According to a fit to the RPA's screening (on r²SCAN's bands), karrooite (MgTi2O5) has an inverse range of the screening of 1.37 Å⁻¹.

According to r2SCAN, C4 Ce3 Co1 (space group P-1, triclinic) has an energy of formation of -0.31 eV per atom.

At the r2SCAN level, Se3 Sr1 Zr1 (space group Pnma, orthorhombic) shows a volume of 26.2 Å³ per atom.

At the r2SCAN level, Ga1 Sc2 Sn3 (space group Amm2, orthorhombic) shows a shear modulus of 42 GPa and a Young's modulus of 104 GPa.

According to r2SCAN, MgSnP2 (space group I-42d) has an electron-phonon coupling λ with 0.05 holes per atom in r2SCAN of 0.273, a logarithmic mean energy of the phonons that couple with 0.05 holes per atom in r2SCAN of 15.2 meV, a superconducting temperature by anisotropic theory with 0.05 holes per atom in r2SCAN of 0.0 K and a superconducting temperature with 0.05 holes per atom in r2SCAN of 0.0 K.

According to PBEsol, Mg1 Zr8 (space group I4/mmm, tetragonal) has a shear modulus of 30 GPa and a Young's modulus of 82 GPa.

At the HSE06 level, C2 O6 Ti1 (space group P2_1/c, monoclinic) shows a theoretical band gap of 3.53 eV.

At the r²SCAN with spin-orbit coupling level, As1 Rh1 (space group Pnma, orthorhombic) shows an inversion energy by r2SCAN (negative if inverted) of -0.57 eV.

According to r²SCAN+rVV10, Mg2 O12 Zr5 (space group P-1, triclinic) has an energy of formation of -3.59 eV per atom.

According to r2SCAN, Cu6 Fe2 S12 Si3 Zn1 (space group I-4, tetragonal) has a volume of 17.8 Å³ per atom.

At the Boltzmann equation in r²SCAN, with Mg's mass set to 118 level, In1 Mg2 N4 Sb1 (space group Pmn2_1, orthorhombic) (temperature: 300, mass of: Mg, mass: 118.0) shows a mean lattice thermal conductivity at 300 K by the Boltzmann equation in r2SCAN, with one element's mass changed of 46.72 W/(m K), a lattice thermal conductivity in its best direction at 300 K by the Boltzmann equation in r2SCAN, with one element's mass changed of 50.62 W/(m K), a lattice thermal conductivity in its worst direction at 300 K by the Boltzmann equation in r2SCAN, with one element's mass changed of 41.44 W/(m K), a ratio of the best direction's lattice thermal conductivity to the worst's at 300 K by the Boltzmann equation in r2SCAN, with one element's mass changed of 1.22, a mean lattice thermal conductivity with one isotope of each element at 300 K by the Boltzmann equation in r2SCAN, with one element's mass changed of 56.09 W/(m K) and a mean width of the phonons, as a share of their frequency, at 300 K by the Boltzmann equation in r2SCAN, with one element's mass changed of 0.32 %.

At the GLLB-SC level, As4 Cd1 Ga4 S1 (space group R3m, rhombohedral) shows a theoretical band gap in GLLB-SC of 1.03 eV.

According to B3LYP, Ba2 Hf1 O4 (space group I4/mmm, tetragonal) has a theoretical band gap of 5.27 eV.

According to r²SCAN+rVV10, the (102) surface of As1 Br2 Na5 Se4 (space group Amm2, orthorhombic) has a surface energy of 0.33 J/m².

According to r²SCAN+rVV10, Ga1 Li1 Mg2 Se4 (space group Pmn2_1, orthorhombic) (temperature: 300) has a lattice thermal conductivity along c at 300 K by the Boltzmann equation in r2SCAN of 8.06 W/(m K).

According to r2SCAN, Fe1 Mg1 O6 Pr2 (space group C2/m, monoclinic) has an energy of formation of -2.89 eV per atom.

At the HSE06 level, Mg3 N4 W1 (space group Pmn2_1, orthorhombic) shows a net moment of 0.00 μB per atom.

According to Meep, on r²SCAN+rVV10, In1 Sb1 Sn2 (space group I-42d, tetragonal) has a contrast of the mask's dense lines of 92.8 % and a mask's difference in best focus between two pitches of 16.5 nm.

According to r2SCAN, the (11-20) surface of Ti3W13 (space group R-3m) has a surface energy of 3.23 J/m².

According to r2SCAN, Mn3Co20B6 (space group Fm-3m) has a share of the positive part of the expansion at 300 K that modes with a negative Grüneisen parameter cancel, by r2SCAN of 0.00 %, a mean linear thermal expansion at 300 K in the full quasi-harmonic approximation by r2SCAN of 13.8 10⁻⁶/K and a thermal stress on silicon for each kelvin (from the expansion by r2SCAN) of 3.91 MPa/K.

According to r2SCAN, Hf4PdCu (space group Cmmm) has a mean ε2 of the transitions between bands from 800 to 2500 nm of 35.7, a mean absorption of a small sphere in water from 700 to 1350 nm of 4.6 μm² per μm³ and a mean absorption of a small sphere in water from 400 to 700 nm of 12.6 μm² per μm³.

At the r2SCAN level, the (011) surface of double perovskite LiLa2NbO6 shows a surface energy of 0.86 J/m².

According to r²SCAN+rVV10, As2S5 (space group Fdd2) has a density of 2.67 g/cm³, an energy above competing phases of 65 meV/atom and a cohesive energy of 3.13 eV/atom.

According to HSE06 with spin-orbit coupling where it matters, over all directions, double perovskite Ba2InNbO6 (carriers: electrons) has a mean electron mass of 2.39 electron masses.